{"formula": "Sn5CdTe5Se", "sg": "Cm", "xc": "DFT-PBEsol", "excess enthalpy over a mechanical mixture of C2/m Sn5CdSe6 and C2/m Sn5CdTe6 [meV atom⁻¹]": 7.914}